The reaction GeH4(g) → GeH3* + H* (dissociative adsorption; GeH3 goes to the Ge atom and H to the Ga atom) at the two atoms of one dimer (bare Ge and bare Ga) on clean Ge(001)-(2×1) (2.56 nm² cell) was studied in r²SCAN+rVV10 (remark: not checked against measurements), where its ΔE_ads before reaction (negative if bound) equals -0.37 eV and its reaction energy with the separated reactants as the zero of energy, to the product equals -1.12 eV.

Within r²SCAN + spin-orbit coupling, HgIn (R-3m) (r2SCAN structure) is found to have an average Fermi velocity of 14.1 ×10⁵ m/s.

An ordered monolayer of the sulfonic acid C12H26O3S (R-SO3H → RSO3* + H*, R = dodecyl, H* on a surface anion) on pristine (-111) facet of monoclinic-phase HfO2 (2.29 molecules per nm², 1 per cell) was studied in optB88-vdW on rev-vdW-DF2 geometries (remark: not checked against measurements), where its monolayer formation energy per molecule from the uncoated substrate and the vapor (negative values favorable) equals -4.59 eV.

C on N's site next to C on Si's site in β-Si3N4 (P63/m) (charge +1, C1 symmetry, local vibrational mode: the 2nd highest of 4, in a phonon gap) was studied in r2SCAN meta-GGA (remark: its lab check passed, but had no case like this; the structure may be metastable in r2SCAN), where its vibrational frequency in the harmonic approximation equals 812 cm⁻¹, its harmonic vibrational frequency (84-site supercell, single k-point) equals 803 cm⁻¹ and its ω_harm (both defect ¹²C → ¹³C) equals 805 cm⁻¹.

Within r²SCAN+rVV10, GaN (wurtzite), Mg content 4.17% and Ti content 4.17% of cation sites (stress-free, one quasi-random Ga44Mg2Ti2N48 cell, uniform polarization reversal through the layered hexagonal structure) (remark: this method missed its lab check; real films switch at far lower fields) is found to have an intrinsic coercive field from the maximum slope of the switching path, forward of 37.7 MV/cm and an intrinsic coercive field from the maximum slope of the switching path, backward of 37.1 MV/cm.

gaseous ZrCl2(OH)2 (name: dichlorodihydroxozirconium) was studied in B2GP-PLYP-D3(BJ)//ωB97X-D3(BJ) (remark: not checked against measurements), where its vertical ionization energy equals 11.20 eV, its adiabatic IE equals 10.53 eV, its adiabatic electron affinity E_ea equals 0.43 eV and its vertical electron detachment energy of the anion equals 1.61 eV.

The reaction SbH3(g) → SbH2* + H* (dissociative adsorption) at the two atoms of one dimer (bare Si and bare Si) on (2×1)-reconstructed Si(001) slab with the remaining surface sites capped by Cl atoms (2.36 nm² cell) was studied in HSE06-D3(BJ)//r²SCAN+rVV10 (remark: r2SCAN+rVV10 missed its lab check on barriers), where its E_act (adsorbed reactants → TS) equals 0.49 eV, its energy of the transition state with respect to the infinitely separated reactants equals -0.89 eV and its activation barrier for the reverse reaction equals 2.08 eV.

Within r²SCAN-D4//ωB97X-D3(BJ), the gas-phase dissociative electron attachment e⁻ + GeEt2Cl2 → GeEtCl2⁻ + C2H5 (remark: not checked against measurements) is found to have a minimum energy thermochemically required for the reaction at 0 K of 0.19 eV.